Calculated properties

tetragonal PtRh3La2Ge4 in P-4m2 | r²SCAN | ε2^inter(3 eV) 11 | ε2^inter(5 eV) 8.5
hexagonal Ru3ZrB2 in P6/mmm | r²SCAN | bulk elastic modulus 267 GPa
cubic PtPdScY in F-43m | r²SCAN | electronic density of states N(EF) with SO coupling 0.54 per eV per atom
tetragonal InMg2Rb2Cl7 in I4/mmm | r2SCAN+rVV10 | energy separation between the two highest valence bands 0.72 eV
tetragonal Mo4UNa4O16 in I4_1/a | r2SCAN+U | formation enthalpy -2.30 eV/atom
triclinic V3Pb2O9 in P1 | r2SCAN+U | modulus of rigidity 33.0 GPa | tensile modulus 84.0 GPa | Poisson's ratio (μ) 0.27 | ρ_calc 6.18 g/cm^3 | inverse volume compressibility 57.5 GPa | universal anisotropy index (5G_V/GR + KV/KR − 6) 0.97
tetragonal Pt2MnTi in P4/mmm | r²SCAN | intensity reflection coefficient at 450 nm 60 % | intensity reflection coefficient at 550 nm 63 % | intensity reflection coefficient at 633 nm 62 % | intensity reflection coefficient at 650 nm 62 %
tetragonal Ga2Ag2Ba in I4/mmm | r²SCAN | calculated energy band gap 0.00 eV
orthorhombic Mo5V in Cmmm | r²SCAN | bare Drude plasma energy 7.28 eV | lowest of the three principal unscreened plasma energies 7.03 eV | lowest-energy plasmon 11.22 eV | plasmonic quality factor −ε1/ε2 at 633 nm 0.02 | solar energy absorption of an opaque layer 34 % | daylight transmittance of a 10 nm film 14 %
monoclinic W5Nb5Ta2 in C2/m | r²SCAN (remark: metallic, and in good metals electrons carry most of the heat) | Pugh's ratio B/G 3.50 | longitudinal speed of sound 4.73 km/s | sound velocity vT (shear mode) 2.15 km/s | Debye velocity 2.43 km/s | characteristic Debye temperature Θ 281 K | κ_min 0.76 W/m·K
monoclinic AuRu2La6 in C2/m | r²SCAN | lightness (L*) 80 | a* value -1 | colour coordinate b* 2 | metric chroma C*ab 2
rhombohedral SnMnAg2Cl6 in R-3 | r2SCAN+U+rVV10 | hull distance 45 meV atom⁻¹ | ρ_calc 4.02 g/cm^3 | ΔEf with SOC -1.030 eV/atom
hexagonal MnRaO3 in P6_3/mmc | HSE | magnitude of the largest Mn magnetic moment within atomic spheres 2.59 μB
cubic RuTcHfSb in F-43m | r²SCAN | calculated band gap with SOC 0.00 eV
tetragonal Al2Fe5V in I4/mmm | r²SCAN | number of electrons in occupied 3d states per V atom 3.9 | band center ε_3d − EF of occupied V states -2.45 eV | number of electrons in occupied 3d states per Fe atom 6.8 | band center ε_3d − EF of occupied Fe states -2.78 eV | number of electrons in occupied 3p states per Al atom 2.6 | band center ε_3p − EF of occupied Al states -3.87 eV
TbPS4 in I41/acd | r²SCAN | electron density-of-states effective mass 3.9 mₑ | CB effective density of states at 300 K 1.9e+20 per cm³ | energy distance from the lowest conduction band to the next 0.00 eV | mh* 1.6 mₑ | hole density-of-states effective mass 2.5 mₑ | valence-band effective DOS at 300 K 9.7e+19 per cm³